Relaxed structures from a DFT study of randomly placed Pt atoms on Al sites in PtAl2 (Fm-3m); 5.8 per 100 lattice sites, or 9% of the Al sites

They can include metastable forms, forms that only their symmetry keeps from distorting, and reference structures, such as a clean host or a free molecule. Many lattices were held, and may come from another functional. Learned potentials proposed many of the starting structures, and made any amorphous part.

A periodic cell (126 Al and 81 Pt atoms), relaxed in PBEsol with the lattice free:
207
Lattice="5.8899 -8.7841 8.7986 -11.8457 -8.8437 -2.9484 8.8944 -8.8445 -11.8316" pbc="T T T"
Pt -2.906 -17.688 -14.704
Al -1.402 -16.16 -13.339
Pt -2.93 -14.819 -11.955
Pt -0.019 -17.672 -11.819
Pt 2.879 -14.741 -11.805
Pt 6.032 -11.771 -11.716
Al 4.397 -13.227 -10.492
Al 1.469 -19.161 -10.382
Al 1.465 -16.186 -10.369
Al 4.411 -16.187 -10.396
Al -1.467 -16.108 -10.356
Pt -1.449 -13.193 -10.42
Al 1.339 -13.235 -10.363
Al -1.501 -19.074 -10.302
Al -4.498 -16.05 -10.332
Al 4.483 -10.274 -10.34
Al 7.394 -10.258 -10.291
Pt -0.027 -20.63 -8.929
Pt 2.92 -17.662 -8.912
Pt -2.992 -17.58 -8.888
Pt 5.886 -14.64 -8.949
Pt 2.94 -11.777 -8.936
Pt 0.04 -14.759 -8.809
Pt -3.128 -11.798 -8.842
Pt 5.895 -8.775 -8.832
Pt -6.086 -14.765 -8.749
Pt 8.82 -11.671 -8.745
Al 4.412 -16.134 -7.501
Al 7.443 -16.104 -7.491
Al 10.383 -13.337 -7.54
Al -1.478 -13.171 -7.493
Pt -1.412 -10.374 -7.512
Al 1.471 -22.081 -7.429
Al 4.409 -22.037 -7.399
Al 1.444 -19.153 -7.44
Al -1.504 -19.115 -7.436
Al 4.382 -19.082 -7.383
Al -4.49 -16.185 -7.374
Al -1.494 -16.18 -7.405
Al 1.487 -16.192 -7.397
Al -4.516 -13.296 -7.432
Al 1.527 -13.26 -7.416
Al 4.418 -13.21 -7.428
Al 7.302 -13.175 -7.407
Al -4.525 -10.371 -7.402
Al 1.386 -10.341 -7.449
Al 4.366 -10.278 -7.426
Al 7.359 -10.232 -7.361
Al 4.377 -7.367 -7.357
Al -7.546 -13.176 -7.323
Pt -0.003 -17.647 -5.955
Pt 5.874 -17.526 -5.977
Pt -2.957 -14.696 -5.97
Pt 8.809 -14.599 -5.963
Pt -2.958 -8.965 -5.973
Pt 2.923 -20.614 -5.919
Pt 2.978 -14.719 -5.943
Pt 0.063 -11.873 -5.884
Pt 5.85 -11.716 -5.925
Pt 2.872 -8.839 -5.938
Pt -5.891 -11.851 -5.844
Al 10.4 -16.146 -4.685
Al 7.589 -21.942 -4.602
Al 7.45 -18.981 -4.597
Al 1.412 -22.075 -4.451
Al 10.398 -19.234 -4.492
Al -1.529 -19.091 -4.522
Al 1.488 -19.094 -4.496
Al 4.439 -19.076 -4.526
Al -4.458 -16.172 -4.487
Al -1.485 -16.176 -4.478
Al 1.488 -16.188 -4.452
Al 13.353 -16.191 -4.471
Al 7.386 -16.101 -4.501
Al 4.396 -13.202 -4.466
Al 7.367 -13.194 -4.487
Al 10.321 -13.187 -4.504
Al -1.451 -10.364 -4.508
Al -7.397 -10.341 -4.458
Al 7.364 -10.238 -4.48
Al -1.586 -7.446 -4.465
Pt -4.403 -7.335 -4.458
Pt 1.478 -4.473 -4.486
Al 4.489 -22.03 -4.415
Al 4.419 -16.156 -4.43
Al -7.371 -13.296 -4.386
Al -4.425 -13.263 -4.446
Al -1.484 -13.277 -4.45
Al 1.497 -13.276 -4.437
Al 1.471 -10.332 -4.45
Al 4.39 -10.261 -4.443
Al -4.46 -10.236 -4.417
Al 4.357 -7.378 -4.402
Al 1.468 -7.295 -4.424
Al -10.326 -10.285 -4.319
Pt 6.061 -20.466 -3.175
Pt -0.091 -20.511 -3.119
Pt 8.975 -17.57 -3.104
Pt 11.804 -14.695 -3.068
Pt 2.98 -17.684 -2.975
Pt -2.997 -17.648 -3.027
Pt -0.007 -14.728 -2.975
Pt 5.883 -14.652 -2.996
Pt -8.802 -11.768 -2.95
Pt -2.963 -11.781 -2.998
Pt 2.949 -11.754 -2.959
Pt 8.831 -11.726 -3.021
Pt 0.009 -8.85 -3.012
Pt 5.882 -8.824 -2.958
Pt -2.764 -5.878 -2.964
Pt -5.889 -14.752 -2.945
Pt -5.965 -8.866 -2.891
Pt 2.965 -5.928 -2.846
Al 7.495 -19.05 -1.674
Pt 1.402 -22.138 -1.601
Al 1.432 -19.167 -1.602
Al -1.507 -16.189 -1.563
Al 13.288 -16.151 -1.565
Al 7.428 -16.135 -1.618
Al 10.355 -16.113 -1.554
Al 10.32 -13.213 -1.602
Al -1.513 -10.267 -1.564
Al -4.453 -7.221 -1.585
Pt -4.454 -4.356 -1.565
Al 4.445 -19.282 -1.509
Al -1.512 -19.094 -1.526
Al -4.426 -16.235 -1.463
Al 1.493 -16.194 -1.517
Al 4.381 -16.119 -1.532
Al -7.402 -13.273 -1.459
Al -4.441 -13.252 -1.503
Al -1.501 -13.249 -1.465
Al 1.466 -13.243 -1.519
Al 4.391 -13.24 -1.479
Al 7.358 -13.194 -1.517
Al -7.395 -10.284 -1.462
Al -4.44 -10.344 -1.497
Al 1.488 -10.274 -1.451
Al 4.398 -10.274 -1.465
Al 7.355 -10.298 -1.505
Al -7.435 -7.358 -1.457
Al -1.438 -7.365 -1.509
Al 1.468 -7.423 -1.461
Al -10.344 -10.411 -1.421
Al 4.408 -7.377 -1.425
Al -1.504 -4.438 -1.422
Al 1.521 -4.456 -1.335
Pt 5.979 -17.612 -0.255
Pt -0.009 -11.741 -0.186
Pt 0.035 -17.636 -0.143
Pt -2.998 -14.787 -0.057
Pt 8.863 -14.669 -0.088
Pt -3.017 -8.813 -0.079
Pt 2.881 -14.683 0.023
Pt -5.906 -11.783 -0.004
Pt 5.858 -11.77 -0.015
Pt -0.014 -5.978 -0.01
Pt 2.967 -8.807 0.051
Al 4.415 -16.318 1.338
Al 7.369 -16.191 1.297
Al 10.457 -13.235 1.323
Pt -1.561 -19.115 1.434
Al -1.554 -16.342 1.367
Al 4.402 -13.269 1.45
Pt -1.56 -13.118 1.436
Al -1.508 -10.38 1.385
Al 7.357 -10.287 1.382
Al -4.49 -10.242 1.438
Al -1.625 -7.318 1.391
Al -4.491 -16.195 1.466
Al 1.456 -16.214 1.457
Al 7.353 -13.272 1.467
Al -7.368 -13.231 1.482
Al -4.367 -13.244 1.452
Al 4.528 -7.407 1.488
Al -1.317 -4.401 1.52
Al 1.367 -13.102 1.595
Pt 1.479 -10.404 1.578
Al 4.346 -10.357 1.552
Al 1.494 -7.315 1.592
Pt 1.45 -4.401 1.567
Pt -0.159 -14.858 2.733
Pt 8.897 -11.793 2.675
Pt 5.832 -14.862 2.777
Pt -0.23 -8.784 2.805
Pt -5.913 -14.697 2.944
Pt -3.047 -17.589 3.016
Pt -3.104 -11.653 3.003
Pt 5.963 -8.897 2.977
Pt 3.15 -5.919 2.957
Pt 3.135 -11.877 3.095
Al -1.392 -13.159 4.218
Al 1.512 -10.151 4.202
Al -4.42 -16.118 4.448
Al -1.457 -16.149 4.412
Pt 1.314 -13.338 4.368
Al 4.683 -13.279 4.433
Al 7.561 -10.426 4.397
Al -1.616 -10.15 4.355
Pt 1.436 -7.396 4.38
Al 4.43 -7.404 4.442
Al 4.542 -10.347 4.477
Pt -0.068 -11.497 5.693
Pt -2.883 -14.57 5.839
Pt 3.036 -8.925 5.918
Pt 5.989 -11.727 6.008
Al 4.495 -10.295 7.404

A periodic cell (126 Al and 81 Pt atoms), relaxed in PBEsol with the lattice free:
207
Lattice="8.7793 8.8208 -5.8692 -11.7841 8.8763 -2.9684 0.0199 8.8928 14.8117" pbc="T T T"
Al -4.457 16.187 -7.307
Al -1.56 16.285 -7.304
Pt -2.952 14.694 -5.868
Pt 8.722 8.855 -5.811
Pt -0.11 11.667 -5.755
Al 1.394 13.304 -4.49
Al 4.363 7.459 -4.416
Al -1.589 10.244 -4.403
Al -4.474 10.318 -4.431
Al 7.153 10.308 -4.377
Al -4.474 13.244 -4.381
Al -1.517 13.241 -4.354
Al -7.403 13.282 -4.427
Al 4.401 13.301 -4.404
Al -4.441 16.176 -4.388
Al -1.509 16.196 -4.386
Pt 4.341 10.244 -4.344
Al 1.53 10.289 -4.271
Al 1.42 16.275 -4.346
Pt 2.915 5.866 -2.976
Pt -0.094 8.754 -3.015
Pt -8.88 11.8 -2.969
Pt 2.915 11.999 -2.958
Pt -5.919 8.855 -2.924
Pt -2.986 11.77 -2.903
Pt -5.924 14.733 -2.875
Pt -0.04 14.739 -2.907
Pt -2.982 17.685 -2.934
Pt 5.881 8.738 -2.803
Al -1.522 4.395 -1.511
Al 1.45 4.412 -1.487
Al -4.541 4.46 -1.455
Al -1.546 7.349 -1.497
Al -4.403 7.416 -1.466
Al 1.464 7.424 -1.508
Al -10.33 10.35 -1.463
Al -1.365 10.335 -1.469
Pt 1.488 10.287 -1.494
Al 4.243 10.311 -1.511
Al -7.384 10.357 -1.463
Al -7.422 13.255 -1.472
Al 4.396 13.355 -1.463
Al -4.538 19.192 -1.48
Al -1.53 19.192 -1.494
Al 4.387 7.244 -1.417
Al -7.377 7.371 -1.435
Al -4.472 10.343 -1.439
Al 7.317 10.279 -1.415
Al -1.494 13.249 -1.412
Al 1.438 13.243 -1.448
Al -4.408 13.294 -1.422
Al -4.413 16.203 -1.431
Al -1.502 16.23 -1.445
Al 1.412 16.25 -1.431
Pt -0.037 5.891 -0.07
Pt 5.826 11.806 -0.059
Pt -3.057 20.631 -0.088
Pt -2.963 3.014 -0.045
Pt 2.957 8.67 0.031
Pt -8.835 8.904 0.036
Pt -2.939 8.915 -0.019
Pt -5.919 11.849 0.032
Pt 2.9 14.773 0.006
Pt -0.077 17.758 0.02
Pt -5.849 6.024 0.069
Pt 0.01 11.819 0.103
Pt -2.931 14.752 0.061
Pt -5.774 17.701 0.058
Al 1.414 4.402 1.448
Al 1.42 7.291 1.426
Al -1.464 7.412 1.417
Al -10.354 13.279 1.435
Al 7.306 13.286 1.424
Al -1.481 4.453 1.453
Al -4.414 7.465 1.491
Al -1.489 10.345 1.502
Al 1.626 10.341 1.503
Al -10.319 10.384 1.47
Al -7.363 10.38 1.506
Al -4.401 10.382 1.498
Al -4.391 13.262 1.538
Al -1.457 13.268 1.519
Al 4.395 13.259 1.475
Al -7.365 13.431 1.472
Al 1.427 13.37 1.525
Al 1.393 16.233 1.471
Al 4.423 16.191 1.452
Al -4.415 16.258 1.523
Al -1.517 16.283 1.534
Al 1.452 19.142 1.504
Al -4.419 19.205 1.521
Al -1.494 19.315 1.509
Al 4.405 7.425 1.645
Pt 4.348 10.303 1.569
Pt -7.44 16.225 1.554
Pt -1.578 21.998 1.692
Pt 0 8.814 2.846
Pt -0.053 2.93 2.938
Pt 2.842 5.832 2.894
Pt -2.914 5.973 2.926
Pt -8.823 11.89 2.925
Pt 2.887 17.583 2.884
Pt -5.89 8.933 2.993
Pt -2.91 11.799 3.03
Pt 2.92 12.017 2.996
Pt -5.777 14.704 2.976
Pt -0.076 14.796 3.013
Pt 5.898 14.766 2.959
Pt -2.944 17.788 3.022
Pt -3.036 23.763 3.014
Pt 0.167 20.54 3.062
Al 4.334 10.292 4.342
Al -1.491 4.444 4.403
Al -4.387 7.442 4.41
Al -1.447 7.423 4.403
Al 1.613 7.514 4.42
Pt 1.488 10.323 4.408
Al -7.373 10.429 4.437
Al -1.327 10.353 4.434
Al -10.362 13.299 4.383
Al 7.429 13.307 4.44
Al 4.424 16.304 4.447
Al -7.303 19.25 4.44
Al -4.429 10.389 4.494
Al -4.4 13.309 4.471
Al -1.502 13.323 4.52
Al 1.441 13.317 4.465
Al 4.44 13.347 4.471
Al -7.377 13.393 4.46
Pt -7.395 16.186 4.5
Al 1.415 16.234 4.472
Al 7.316 16.234 4.496
Al -4.497 16.295 4.481
Al -1.521 16.285 4.496
Al 1.591 19.103 4.475
Al -4.428 19.261 4.489
Al -1.488 19.309 4.517
Al -4.389 22.178 4.481
Pt -1.443 22.153 4.456
Pt 0.043 5.96 5.834
Pt -2.905 8.913 5.89
Pt 5.898 11.828 5.893
Pt -9.018 14.653 5.91
Pt 2.946 14.809 5.918
Pt -5.868 17.846 5.943
Pt -5.918 11.882 5.955
Pt 0.014 11.867 5.992
Pt -3.004 14.823 5.976
Pt 5.881 17.717 6.01
Pt -0.037 17.756 5.952
Pt 2.937 20.592 6.035
Pt -2.99 20.683 6.047
Pt 2.937 8.988 6.072
Pt -0.069 23.787 6.054
Al -1.419 7.415 7.345
Al 1.541 7.363 7.382
Al -1.446 10.341 7.393
Al -4.399 10.364 7.432
Al -4.427 13.303 7.438
Al -1.464 13.308 7.393
Al 1.505 13.345 7.418
Al 4.458 13.337 7.384
Al -7.421 13.399 7.434
Pt -7.4 16.206 7.369
Al -1.511 16.257 7.447
Al 1.437 16.263 7.39
Al 7.317 16.296 7.44
Al -10.221 16.351 7.408
Al -7.474 19.162 7.436
Al -4.457 19.225 7.426
Al -1.383 22.114 7.44
Al 1.494 10.395 7.496
Al -4.607 16.223 7.466
Al 4.388 16.227 7.45
Al -1.545 19.154 7.483
Al 1.373 19.248 7.478
Al 4.394 19.156 7.522
Pt 1.428 22.127 7.504
Al -4.444 22.168 7.468
Pt -0.007 8.804 8.822
Pt -2.86 11.856 8.832
Pt 3.054 11.912 8.84
Pt -0.006 14.763 8.889
Pt 5.889 14.8 8.938
Pt -3.048 17.673 8.914
Pt 2.824 17.681 8.856
Pt -5.943 20.682 8.919
Pt -5.902 14.645 9.043
Pt -8.848 17.735 9.051
Pt -4.433 10.334 10.298
Al -1.413 10.347 10.341
Pt 1.514 10.356 10.344
Al -7.361 16.273 10.326
Al -4.402 13.191 10.376
Al 1.475 13.223 10.352
Al -1.48 13.321 10.372
Al 4.443 13.323 10.397
Al -4.481 16.218 10.43
Al -1.519 16.218 10.366
Al 1.439 16.189 10.37
Al -7.368 19.214 10.432
Al -10.345 16.259 10.461
Al -7.458 13.275 10.597
Pt -0.044 11.861 11.88
Pt -2.998 14.75 11.857
Al 1.444 10.35 13.3
Al -1.471 10.382 13.356

A periodic cell (126 Al and 81 Pt atoms), relaxed in PBEsol with the lattice free:
207
Lattice="11.8501 -2.9446 8.8799 2.9781 14.7184 -0.0223 -5.8643 2.9031 14.7051" pbc="T T T"
Al 1.547 4.506 1.449
Pt 4.449 13.265 1.439
Pt 1.553 7.375 1.451
Al 1.47 10.211 1.474
Al 1.516 1.409 1.552
Pt -0.025 3.037 2.813
Pt 3.197 0.041 2.89
Pt 3.044 5.83 3.038
Pt 5.918 8.826 2.987
Pt 2.885 11.702 2.976
Al 4.462 13.366 4.174
Al 1.489 7.367 4.329
Al -1.333 1.486 4.354
Pt 1.532 1.515 4.356
Al 1.529 4.283 4.415
Al 7.408 7.352 4.44
Al 1.461 10.281 4.424
Al 4.396 10.279 4.399
Al 1.471 13.225 4.418
Al 7.495 13.26 4.37
Al 4.415 1.487 4.469
Al 4.515 4.464 4.51
Al 4.476 7.358 4.486
Al 7.435 10.279 4.511
Pt 5.849 11.879 5.704
Pt 0.04 5.855 5.812
Pt 5.929 -0.04 5.928
Pt 8.99 8.703 5.87
Pt 2.945 8.827 5.893
Pt 0.033 11.752 5.91
Pt 2.973 14.68 5.851
Pt 3.06 2.994 5.993
Pt 5.97 5.956 6.014
Al 1.516 1.447 7.279
Al -1.436 4.387 7.289
Al -1.467 7.331 7.284
Al 1.483 7.312 7.32
Al 4.544 10.333 7.283
Pt 7.373 10.288 7.313
Al 7.42 13.095 7.321
Al 1.535 13.273 7.306
Al 4.47 13.266 7.306
Al 7.391 -1.506 7.405
Al -1.447 1.458 7.35
Al 4.489 1.451 7.412
Al 7.395 1.457 7.375
Al 10.376 1.467 7.403
Al 4.478 4.438 7.444
Al 7.422 4.385 7.394
Al 10.344 4.357 7.376
Al 1.518 4.454 7.374
Al 10.442 7.308 7.418
Al 4.356 7.355 7.4
Al 10.335 10.22 7.401
Al 1.533 10.312 7.438
Al 7.434 7.473 7.53
Pt -0.035 8.776 8.722
Pt 3 -0.045 8.807
Pt 8.846 -0.005 8.836
Pt 11.821 2.885 8.837
Pt 0.07 2.951 8.791
Pt 8.95 5.824 8.819
Pt 3.068 11.85 8.751
Pt 0.036 14.7 8.812
Pt 11.766 -2.804 8.861
Pt 5.941 2.924 8.893
Pt 2.939 5.883 8.911
Pt 5.718 8.835 8.854
Pt 11.917 8.809 8.881
Pt 8.962 11.754 8.894
Al 1.51 1.442 10.233
Al -1.419 1.48 10.229
Al -1.421 4.453 10.207
Al -1.511 7.377 10.23
Al 7.439 10.141 10.191
Al 1.488 13.163 10.242
Al 10.336 -1.429 10.305
Al 10.322 1.467 10.299
Al 4.406 4.35 10.348
Al 10.435 4.394 10.322
Al 7.407 4.477 10.325
Pt 7.402 7.367 10.333
Al 10.314 7.362 10.316
Al 1.519 7.512 10.292
Al -1.351 10.293 10.284
Pt 1.548 10.252 10.284
Al 4.287 10.274 10.313
Al 10.475 10.314 10.345
Al 13.448 10.326 10.339
Al -1.512 13.231 10.259
Al 4.535 13.217 10.347
Al 7.45 13.221 10.282
Al 10.391 13.217 10.323
Al 4.431 1.421 10.351
Al 7.381 1.438 10.36
Al 1.491 4.398 10.437
Al 4.514 7.3 10.376
Pt -0.034 6.02 11.648
Pt 6.026 11.622 11.649
Pt 2.932 14.713 11.628
Pt -2.826 3.055 11.66
Pt 5.91 -0.054 11.831
Pt 2.959 2.828 11.794
Pt 8.87 2.949 11.782
Pt 11.775 5.916 11.841
Pt -2.908 8.87 11.775
Pt 8.991 8.889 11.834
Pt 0.005 11.831 11.789
Pt 11.923 11.792 11.81
Pt 5.863 5.776 11.865
Pt 3.048 8.732 11.915
Al 1.403 16.137 13.126
Al 1.495 1.257 13.206
Al 10.365 1.484 13.23
Al -1.301 4.431 13.19
Al -4.33 7.299 13.236
Al 7.426 7.342 13.159
Al -1.462 7.38 13.243
Al -1.407 10.319 13.242
Al 1.482 10.262 13.181
Al 1.665 13.192 13.238
Pt 4.505 13.221 13.227
Al 7.311 13.196 13.234
Al -1.375 13.349 13.196
Al 7.415 1.441 13.271
Al 4.479 1.452 13.284
Al -4.316 4.335 13.259
Al 7.374 4.348 13.291
Al 4.356 4.371 13.288
Al 10.358 4.388 13.265
Pt 1.466 4.494 13.276
Al 1.51 7.221 13.291
Al 4.504 7.341 13.348
Al 10.38 7.36 13.297
Al 4.547 10.318 13.256
Al 7.466 10.293 13.26
Al 10.436 10.293 13.276
Al 10.392 13.221 13.26
Pt -1.312 16.187 13.273
Pt -0.036 2.715 14.585
Pt -2.794 11.897 14.64
Pt 8.949 -0.044 14.703
Pt -2.844 5.816 14.738
Pt 8.858 5.851 14.701
Pt 0.029 8.799 14.725
Pt 6.023 8.83 14.746
Pt 2.971 11.621 14.749
Pt 8.91 11.759 14.728
Pt 0.212 14.568 14.73
Pt 5.909 2.906 14.772
Pt 3.096 5.954 14.823
Pt 6.033 14.776 14.811
Pt 1.456 4.326 16.115
Al -1.222 4.384 16.141
Al 4.499 13.195 16.065
Al 7.449 1.42 16.168
Al 1.497 1.523 16.222
Al 7.41 4.38 16.212
Al -1.398 7.306 16.216
Al 1.524 7.333 16.244
Al 7.434 7.31 16.206
Al 10.364 7.304 16.167
Al 4.549 7.352 16.246
Al 1.516 10.24 16.211
Al 4.485 10.239 16.216
Al -1.501 10.303 16.197
Al 10.415 10.305 16.205
Al 1.58 13.152 16.235
Al 7.482 13.243 16.187
Al 10.441 13.218 16.191
Al -1.365 13.3 16.213
Al 1.576 16.1 16.15
Al 4.501 1.433 16.337
Al 4.459 4.408 16.256
Al 7.471 10.28 16.277
Pt 8.905 2.914 17.629
Pt 8.996 8.745 17.623
Pt 5.931 11.81 17.586
Pt 6.046 -0.097 17.677
Pt 2.987 2.939 17.708
Pt 5.985 5.842 17.729
Pt 3.029 8.787 17.711
Pt 3.076 14.646 17.663
Pt 0.053 5.921 17.762
Al 7.404 1.479 19.122
Al 1.488 4.369 19.115
Al 7.486 7.385 19.14
Al 4.645 10.211 19.149
Al 4.488 13.166 19.136
Al 7.451 13.217 19.115
Al 1.608 1.39 19.18
Pt 4.475 1.431 19.208
Al 4.535 4.286 19.189
Al 7.5 4.416 19.178
Al 4.482 7.286 19.17
Al 1.547 7.355 19.22
Pt 7.448 10.27 19.159
Al 10.496 13.25 19.243
Pt 3.009 5.79 20.599
Pt 8.952 11.821 20.609
Pt 6.087 2.944 20.698
Pt 5.981 8.67 20.711
Pt 5.927 14.559 20.679
Al 4.483 1.444 22.011
Al 7.492 10.283 21.992
Al 7.519 13.224 22.144
Al 7.512 7.333 22.261
